an α-In2Se3-type monolayer of In2SSe2 (Se-In-S-In-Se from the bottom), in a form that is polar, but stacked as AbBaC, on the polar form's lattice / r²SCAN+rVV10 (remark: not checked against measurements) / ΔE_tot w.r.t. the polar polymorph: 8.13 meV per 5-atom cell